Calculated properties

the reaction CH2N* → HCN* + H* on Mo(110) was studied in RPBE//rev-vdW-DF2 (remark: not checked against measurements), where its reaction energy (each species adsorbed separately) equals -0.59 eV.
the elementary step Si₂Cl₆* + * → SiCl₂SiCl₃* + Cl* on Mo₃Si(110) with Si termination was studied in rev-vdW-DF2 (remark: not checked against measurements), where its reaction energy (each species adsorbed separately) equals -1.39 eV.
The reaction Mo(CO)6 → Mo(CO)5* + CO at a full inhibitor layer of iodoethane (bound by EtI + H* → C2H5* + HI; 4.5 per nm²), less one molecule per cell, on amorphous Al2O3 with 7.2 OH per nm² (1.11 nm² cell) was studied in HSE06-D3(BJ)//r²SCAN+rVV10 (remark: not checked against measurements; one patch of a glass that a learned potential made; the slab has a lower form), where its reaction energy (from the separated reactants to the adsorbed products) equals 0.47 eV.
the reaction cyclo[C(CH2CH3)(SiI3)CHCHCHCH]* → cyclo[C(CH2CH3)(SiI2)CHCHCHCH]* + I* on Ni/Si-terminated NiSi(111) was studied in optB88-vdW//rev-vdW-DF2 (remark: not checked against measurements), where its reaction energy (each species adsorbed separately) equals -1.79 eV.
CH₂CH(ads) → CH₂(ads) + CH(ads) on Mo₅Si₃(110) with Si termination was studied in rev-vdW-DF2 (remark: not checked against measurements), where its reaction energy (each species adsorbed separately) equals -0.05 eV.
The etch step *AlCl + *Cl → AlCl2(g) (the Al is an adatom, and takes Cl from the terrace) on Al(111) with 3.6 Cl per nm² on its terrace (1.10 nm² cell) was studied in rev-vdW-DF2//r²SCAN+rVV10 (remark: not checked against measurements; another form of the site takes a further ligand with no barrier; other bonds change too), where its reaction energy (to the adsorbed products, before desorption) equals -0.52 eV.
The reaction ZnEt2 → ZnEt* + Et* (ZnEt2 = diethylzinc) on bare TiN(100) (1.16 nm² cell) was studied in r²SCAN+rVV10 (remark: not checked against measurements), where its reaction energy (from the separated reactants to the adsorbed products) equals -0.53 eV.
Within r²SCAN+rVV10, the etch step *Ti + *OH + HF(g) → *Ti-F + H2O(g) (HF turning OH into H2O; once the site has reacted with 1 HF) on bare anatase TiO₂(001) (lateral cell area of 1.28 nm²) (remark: not checked against measurements) is found to have a reaction energy (from the separated reactants to the separated products) of 0.36 eV and a reaction energy (from the separated reactants to the separated products, at the best site found) of -0.26 eV.
C₂H₅* dissociation into CH₃* + CH₂* on ScSi(010) with a mixed Sc/Si termination (c < a < b) was studied in rev-vdW-DF2 (remark: not checked against measurements; the program warned about an electronic state), where its reaction energy (each species adsorbed separately) equals 0.63 eV.
Within rev-vdW-DF2, the reaction CH2CH* → CH2* + CH* on Si/Ti-terminated C54-TiSi2(131) (axes a < b < c) (remark: not checked against measurements) is found to have a reaction energy (each species adsorbed separately) of -0.07 eV.
the reaction cyclo[C(CHCH2)CCHCHCH]* → cyclo[C(CHCH2)CCCHCH]* + H* on Ru(10-15) was studied in r²SCAN+rVV10//rev-vdW-DF2 (remark: not checked against measurements), where its reaction energy (each species adsorbed separately) equals 0.08 eV.
The reaction Si-H + HF → Si-F + H2 of one molecule with one Si-H bond in amorphous H₁₂Si₁₀₈ (a-Si:H, 10 at.% H) (at one 1.5 Å bond picked for a low product, with the attacked Si bonded to 1 H and 3 Si, and the leaving H to 1 Si) was studied in PBE0-D3(BJ) on r²SCAN+rVV10 geometries (remark: the same calculation in r2SCAN+rVV10 missed its lab check on reaction energies; a learned potential made the glass; some cells of the glass have a lower form), where its reaction energy (from the free gas and the empty glass, with the by-product removed to the gas, negative if favourable) equals -0.94 eV.